Simulation summary

GaAs, selenium-for-arsenic substitution next to a vacancy on the gallium sublattice, most stable configuration of each charge state by DD-r2SCAN (remark: the spin is unsure) → defect relaxation volume for q = 0 -10.0 Å3, rate of change of formation energy with (001) in-plane biaxial tensile strain at charge 0 54 meV/%, rate of change of the formation energy with uniaxial-stress tensile strain along [110], q = 0, lowest value over orientations 1 meV/%, rate of change of the formation energy with uniaxial-stress tensile strain along [110], q = 0, highest value over orientations 52 meV/%
an O vacancy holding one H in amorphous In-Sn oxide (In:Sn = 1:1), Fermi level at the conduction band minimum, against ½O2 and ½H2 by DD-PBE0 (remark: a learned potential made the glass; not checked against measurements; some of its traps are shallow in r2SCAN, and may ionise in a larger cell; at some sites another trap is over 1 eV lower) → σ of the defect formation energy E^f over all sampled sites for q = -1 0.83 eV
Si<sub>2</sub>H<sub>6</sub>* → 2 SiH<sub>3</sub>* on Si-terminated NbSi<sub>2</sub>(10-12) with 13.7 nm⁻² of preadsorbed Si, cell cross-section 1.53 nm^2 by harmonic transition-state theory on RPBE//rev-vdW-DF2 (remark: the layer has a lower arrangement that the search missed) → log₁₀(k_−1/s⁻¹), reverse step, per site with θ = 1 for each reacting adsorbate, T = 300 °C -7.8, log10 of the reactive sticking coefficient at 300 °C -16.0
Pca2₁ Hf<sub>0.25</sub>Zr<sub>0.75</sub>O<sub>2</sub> with 6.25% Ti on the cation sites, cell and ions relaxed to zero stress, single Zr<sub>23</sub>Hf<sub>7</sub>Ti<sub>2</sub>O<sub>64</sub> SQS cell, single-domain state, 1 along the long axis, 3 along P measured from the fluorite phase by PBEsol (remark: not checked against measurements) → piezoelectric stress constant e33 -1.79 C/m2, piezoelectric stress constant e31 -2.37 C/m2, piezoelectric stress constant e32 -2.11 C/m2, piezoelectric stress constant e15 -0.44 C/m2, piezoelectric stress constant e24 0.75 C/m2
InAl3P4 (P-43m), vanadium (V, which isn't a vacancy) on Al's site, an ordered alloy by DD-RSH-CAM (remark: less sure for a partly filled d or f shell; this method missed its lab check) → (0/1-) thermodynamic transition level above the valence band edge 1.76 eV, (0/1-) thermodynamic transition level below the conduction band edge 0.79 eV
hydroxylated monoclinic-phase ZrO<sub>2</sub>(-111) at 4.5 bridging OH per nm², reaction O-Zr(NEt2)3* + H2O → O-Zr(NEt2)2(OH)* + HNEt2 (co-reactant's ligand exchange; following O-H* + Zr(NEt2)4 → O-Zr(NEt2)3* + HNEt2; the grafted Zr is bonded to two O of the surface), slab area 1.33 nm² per cell by RPBE//r2SCAN+rVV10 (remark: not checked against measurements) → pre-reaction adsorption energy (negative = energetically favorable) -0.52 eV, reaction energy ΔE at the best site sampled, with reactants and products at infinite separation -2.20 eV
Ta at the Σ11 (332)[1-10] symmetric tilt grain boundary in fcc Cu, substituting for Cu, 3.34 solute atoms per nm² by PBEsol + Landauer transport (remark: the same calculation in r2SCAN missed its lab check on pure metals' clean boundaries; may not be converged) → Δγ<sub>GB</sub> (specific resistance change from the clean GB) 0.299 fΩ m², area-normalized resistance 0.480 fΩ m², average electron reflection coefficient 35.0 %, area-normalised Landauer conductance, G/A 0.7293 ×10¹⁵ S/m²
gaseous Sr(C5Me5)2, name: bis(pentamethylcyclopentadienyl)strontium by G0W0@ωB97X-D3(BJ)//ωB97X-D3(BJ) (remark: not checked against measurements) → binding energy of occupied level 20 counted down from the HOMO, degenerate levels counted once 23.7 eV, binding energy of occupied level 21 counted down from the HOMO, degenerate levels counted once 26.0 eV
GaN, iron-for-gallium substitution next to a native nitrogen interstitial, charge 0, spin 2, about Cs symmetry, nucleus: Ga with 4 N at 1.86 to 1.92 Å, 3.49 Å from the atom with the most spin by PBEsol on HSE06 geometries → ⁶⁹Ga quadrupolar coupling constant C<sub>Q</sub> 24.2 MHz, spin density integrated over the atom's Voronoi cell 0.006 electrons
rutile SnO<sub>2</sub>, gallium-for-tin substitution next to a zinc-for-tin substitution, charge -2, spin 1/2, about Cs symmetry, nucleus: Zn with 6 O at 2.04 to 2.29 Å, part of the defect, 2.29 Å from the atom with the most spin by r2SCAN on HSE06 geometries (remark: the isotropic part lacks core polarization) → ⁶⁷Zn Fermi contact parameter a -5.60 MHz, ⁶⁷Zn dipolar hyperfine coupling T (A∥ = a<sub>iso</sub> + 2T) -0.26 MHz
Si<sub>2</sub>N<sub>2</sub>O, N PKA, sinoite structure, c < b < a, PKA bonded to 3 Si, 200-atom supercell, 0 K, recoil along [0.24 -0.08 -1], 35° from the direction to a bonded neighbor, impact parameter 1.0 Å with the Si atom 1.4 Å ahead, single trajectory, PKA energy 20.6 eV by r2SCAN molecular dynamics → excess potential energy over the defect-free crystal at t = 292.48 fs 12.19 eV
reaction Ir(hfac)(CO)2(g) + CH3OH(g) + 7/2 O2(g) → Ir(s) + 3 CF2O(g) + 3 CO2(g) + 2 CO(g) + 3/2 H2(g) + H2O(g), hfac: hexafluoroacetylacetonate by ωB97M(2) with measured sublimation enthalpies (remark: the same calculation in ωB97M-V missed its lab check) → enthalpy of reaction at 298 K -13.41 eV
amorphous indium-gallium oxide (1:2 In:Ga), H atom (of a hydroxyl; nearest O at 0.994 and 1.71 Å; its O has Ga at 2.02 Å (which has 6 O), In at 2.26 Å (5 O), In at 2.35 Å (7 O)) at interstitial H (charge -1; as a hydroxyl; nearest metals Ga at 2.3 Å, Ga at 2.5 Å, In at 2.5 Å, Ga at 2.9 Å and In at 3.0 Å) by HSE06 on r2SCAN geometries (remark: such values missed their lab check, which had only other elements; a learned potential made the glass; metals trap two of the electrons, and in HSE06 such forms are almost never as stable as charge +1; includes a lasting rearrangement of the glass) → NQCC C_Q for ²H 0.208 MHz, EFG asymmetry parameter η 0.07
charge-compensated Mg-doped tetragonal Hf<sub>0.25</sub>Zr<sub>0.75</sub>O<sub>2</sub> (P42/nmc) with Mg on 6.25% of cation sites and vacancies on 3.12% of O sites, stress-free, Zr<sub>23</sub>Hf<sub>7</sub>Mg<sub>2</sub>O<sub>62</sub> SQS supercell, one configuration by HSE06 (remark: not checked against measurements; the tetragonal cell is distorted, and is tetragonal only on average) → mean optical dielectric constant 4.51
gas-phase ligand-exchange reaction Hf(N(CH<sub>3</sub>)<sub>2</sub>)4 + SiH<sub>2</sub>Cl<sub>2</sub> → Hf(N(CH<sub>3</sub>)<sub>2</sub>)3Cl + SiH<sub>2</sub>ClN(CH<sub>3</sub>)<sub>2</sub> by transition-state theory with Eckart tunneling on ωB97M-V//ωB97X-D3(BJ) (remark: not checked against measurements; a far lower saddle may exist; overstated, as the saddle lies below the reactants) → log₁₀ of the second-order rate constant (cm³ molecule⁻¹ s⁻¹) in the infinite-pressure limit at 100 °C -10.7, log₁₀ of the second-order rate constant (cm³ molecule⁻¹ s⁻¹) in the infinite-pressure limit at 200 °C -11.9, log₁₀ of the second-order rate constant (cm³ molecule⁻¹ s⁻¹) in the infinite-pressure limit at 300 °C -12.6, log₁₀ of the second-order rate constant (cm³ molecule⁻¹ s⁻¹) in the infinite-pressure limit at 400 °C -13.1
ferroelectric orthorhombic HfO<sub>2</sub>, fluorine-for-oxygen substitution next to a fluorine-for-oxygen substitution, charge -1, spin 1/2, on the O site with 3 Hf at a mean 2.10 Å and the O site with 4 Hf at a mean 2.18 Å, about C1 symmetry, nucleus: Hf with 6 O at 2.07 to 2.42 Å, with the most spin by HSE06 (remark: hardly checked against measurements for such a metal; this charge is never the stable one; the electron may be partly the host's own; the orbital term is left out, and may be large; the isotropic part lacks core polarization) → A<sub>iso</sub>(¹⁷⁷Hf) -4.00 MHz, dipolar ¹⁷⁷Hf hyperfine coupling constant T (A∥ = a<sub>iso</sub> + 2T) 4.26 MHz
reaction Ni(dmap)2* → Ni(CH3N(CH3)CH2C(CH3)O)(dmap)* + H* on Al-terminated Ni2Al3(10-11), dmap: 1-dimethylamino-2-propoxide by harmonic transition-state theory on r2SCAN+rVV10//rev-vdW-DF2 (remark: the same calculation in rev-vdW-DF2 missed its lab check on barriers; a bond is so stretched that an adsorbate may be little more than its pieces) → log₁₀(k_−1/s⁻¹), reverse step, per site with θ = 1 for each reacting adsorbate, T = 300 °C 3.3
a free-standing (100) film of 6 cation layers cut from polar orthorhombic (Pca21) ZrO2, polar axis c, 1×2 cell, bare, doped with 2 In for Zr and 1 O vacancy per 51 Å² cell, dopants in the outermost cation layer by LDA on r2SCAN+rVV10 geometries (remark: the same calculation in r2SCAN+rVV10 missed its lab check; the doped film is only metastable; the doped film is only metastable with the dopants in the middle; includes a rearrangement of a face with the dopants in the middle) → In segregation energy relative to the film centre, negative when favourable -0.694 eV per In
aqueous [Cr(C2H8NO)(OH)(H2O)4]³⁺, octahedral, quartet, ligand bound by 1 alcohol OH, protonated at amine N and coordinated alcohol O; ligand, in any protonation state: ethanolamine by B3LYP-D4/C-PCM with no outer waters → interatomic distance between Cr and the ligand's alcohol OH 2.013 Å, length of the Cr–O(H) bond 1.867 Å, min. Cr–water bond length 2.014 Å, longest Cr–water bond distance 2.067 Å
cluster of 2 Nb atoms on the clean (100) surface of distorted cubic TaN, putative global minimum, unreacted with the surface by PBEsol (remark: the same calculation in r2SCAN+rVV10 missed its lab check; the program warned about an electronic state; a soft, vacancy-free slab, unlike the real crystal) → average binding energy per atom of the supported cluster, free-atom reference (positive = bound) 5.98 eV
reaction SiI<sub>2</sub>CH<sub>3</sub>* → CH<sub>3</sub>* + SiI<sub>2</sub>* on Si/Ti-terminated C54-TiSi<sub>2</sub>(131) (axes a < b < c) by harmonic transition-state theory on RPBE//rev-vdW-DF2 (remark: only an estimate, as no saddle converged) → 200 °C forward rate constant, log10(k/s⁻¹) -0.8, 300 °C forward rate constant, log10(k/s⁻¹) 1.7, 400 °C forward rate constant, log10(k/s⁻¹) 3.4, log₁₀(k_−1/s⁻¹), reverse step, per site with θ = 1 for each reacting adsorbate, T = 300 °C 7.7
amorphous indium-zinc oxide (1:1 In:Zn), O atom (neighbours Zn at 1.94 Å (which has 3 O), Zn at 2.00 Å (4 O), In at 2.21 Å (6 O), In at 2.25 Å (6 O); 2.89 Å from the defect) at an O vacancy holding two H (charge 0; as two H on metals; the missing O was bonded to 3 In; nearest metals In at 1.9 Å, In at 2.3 Å, In at 2.4 Å, Zn at 3.2 Å and Zn at 3.3 Å) by r2SCAN (remark: such values missed their lab check; a learned potential made the glass; includes a lasting rearrangement of the glass) → ¹⁷O quadrupolar coupling constant C_Q 1.40 MHz, EFG asymmetry parameter η 0.77
aqueous cleavage of the Ge-Si bond of Ge(OH)2-Si on an edge of a ten-atom cage cut from silicon and capped with H, as on a (100) face, with Si elsewhere (a cluster model of SiGe) by HF2⁻, 3 additional explicit H₂O, etchant at 1 mol L⁻¹, associative reaction path by r2SCAN-D4/SMD//B3LYP-D4 (remark: this method missed its lab check; ωB97M-V's barriers for Ge and SiGe are far above those from measured etch rates) → largest free energy barrier at 25 °C measured from the reactants or any preceding minimum 98.9 kJ/mol, base-10 logarithm of the per-bond Eyring rate in s⁻¹ at 25 °C and an etchant concentration of 1 mol L⁻¹ -4.5
Ga vacancy with added 3 H near the interface of Si3N4 on the polar faces of Al0.25Ga0.75N, cation-polar (0001) Al<sub>0.25</sub>Ga<sub>0.75</sub>N/Si<sub>3</sub>N<sub>4</sub> interface #1, site 3.2 Å into Al<sub>0.25</sub>Ga<sub>0.75</sub>N by r2SCAN (remark: one site in one model; not checked against measurements) → energy change upon passivation, with atoms supplied by or released as H<sub>2</sub> molecules and the Fermi energy at the center of the Al<sub>0.25</sub>Ga<sub>0.75</sub>N bandgap (negative when exothermic) -6.42 eV